Computed values

Calculations on Cu3 La2 N6 O6 Sr10 (Immm) with r2SCAN yield an enthalpy of formation of -1.8 eV/atom.
With r2SCAN, we obtain for K1 Rh8 Sb5 (P4/mmm) an enthalpy of formation of -0.4 eV/atom.
With r2SCAN, we obtain for RbPtSb (P213) an enthalpy of formation of -0.6 eV/atom.
Calculations on In2 Sb1 Te1 (P4/mmm) with r2SCAN+rVV10 yield an enthalpy of formation of -0.3 eV/atom.
With r2SCAN, we obtain for Cu1 Sb1 (P-3m1) an enthalpy of formation of 0.2 eV/atom.
Calculations on Mg2 Pd3 Y1 (Cmmm) with r2SCAN yield an enthalpy of formation of -0.7 eV/atom.
With r2SCANh, we obtain for Heusler Ru2TaAl (Fm-3m) an enthalpy of formation of -1.0 eV/atom.
With r2SCAN+rVV10, we obtain for Bi1 Li3 O3 (R-3) an enthalpy of formation of -1.8 eV/atom.
Calculations on Os4GeSi3 (P21) with r2SCAN yield an enthalpy of formation of -0.2 eV/atom.
With r2SCAN, we obtain for Sn2 Ta6 W5 (P4/mmm) an enthalpy of formation of -0.1 eV/atom.
Calculations on S2 Zr1 (Pnma) with r2SCAN+rVV10 yield an enthalpy of formation of -1.8 eV/atom. As measured, S2 Zr1 (trigonal, P-3m1) has a formation enthalpy of -569 kJ/mol.
With r2SCAN, we obtain for Ba2Au2Zn (Immm) an enthalpy of formation of -0.6 eV/atom.